First-principles data

1. AlCoFe₇Nb₃ (P3m1): r2SCAN+SOC orbital moments (spins along c, Co) 0.069 μB, orbital moments (spins along a, Co) 0.063 μB